Formula; Case; Theory; Remark; Result
lone rhenium adatom on suspended monolayer 1H-MoS2 with one oxygen dopant replacing an S atom of the upper face; -; rev-vdW-DF2 on r2SCAN+rVV10 geometries; "not checked against measurements; a trap on the path costs more to leave; from below, a trap on the path costs more to leave"; "barrier to pass through the sheet from where it lands (from above) 1.59 eV; barrier to pass through the sheet from where it lands (from below) 1.36 eV"
the reaction Rh(CH3CH(CH2)CH3)Cl2* → Rh(CH3C(CH2)CH3)Cl2* + H* on Al/Rh-terminated RhAl(110); -; harmonic transition-state theory on RPBE//rev-vdW-DF2; "the saddle is mainly another motion than the bond's breaking; further bonds break past the saddle"; "log10 of the forward rate constant in s⁻¹ (200 °C) 9.4; log10 of the forward rate constant in s⁻¹ (300 °C) 10.0; log10 of the forward rate constant in s⁻¹ (400 °C) 10.4; log10 of the backward rate constant in s⁻¹ (300 °C, per site at unit coverages) 7.4"
bare (0001) face of ruthenium; "reaction [C5H5N]* + Ru(dmbd)(CO)3 → [C5H5N]Ru(dmbd)(CO)2* + CO (Ru(dmbd)(CO)3 = tricarbonyl(2,3-dimethylbutadiene)ruthenium) at a full inhibitor layer of pyridine (bound by pyridine → pyridine*; 2.5 per nm²), 1.57 nm² supercell"; optB88-vdW//r2SCAN+rVV10; "not checked against measurements; from a constrained structure, not a true saddle"; "transition-state energy (relative to the separated reactants) 0.82 eV; activation barrier (from the adsorbed state) 1.65 eV"
bare Co(0001); reaction AlMe3 → AlMe2* + Me* (AlMe3 = trimethylaluminium), 0.84 nm² cell; RPBE//r2SCAN+rVV10; not checked against measurements; reaction energy (from the separated reactants to the adsorbed products) -0.38 eV
low-density amorphous InGaZnO4 (4.75 g/cm³); "Ga atom (bonded to 4 O; 3.30 Å from the defect) at an O vacancy (charge +2; the missing O was bonded to 1 In and 1 Ga; nearest metals In at 2.4 Å, Ga at 2.5 Å, In at 3.0 Å, Ga at 3.3 Å and Zn at 3.3 Å)"; HSE06 on r2SCAN geometries; "such values missed their lab check; a learned potential made the glass; includes a lasting rearrangement of the glass"; quadrupole coupling C_Q of ⁷¹Ga 29.6 MHz
amorphous ternary oxide containing indium and gallium in a mole ratio of 3 to 1; "O atom (bonded to 4 In; 3.51 Å from the defect) at an O vacancy holding one H (charge -1; as H on metal; the missing O was bonded to 2 In and 1 Ga; nearest metals In at 2.0 Å, In at 2.0 Å, In at 3.4 Å, In at 3.4 Å and In at 3.5 Å)"; LAK on r2SCAN geometries; "such values missed their lab check; a learned potential made the glass; metals trap two of the electrons, and in HSE06 such forms are almost never as stable as charge +1"; quadrupole coupling C_Q of ¹⁷O 1.12 MHz
the gas-phase dissociative ionization e⁻ + GaCl2(SMe) → GaCl(SMe) + Cl⁺ + 2 e⁻; -; CCSD(T)//ωB97X-D3(BJ); not checked against measurements; thermochemical threshold energy at 0 K 17.16 eV
gas-phase electron-impact dissociative ionization e + CrO2Br → CrO2⁺ + Br + 2e; -; CCSD(T)//ωB97X-D3(BJ); "not checked against measurements; some of this molecule's thresholds have a large triples correction; spin-contaminated"; thermochemical threshold energy at 0 K 12.45 eV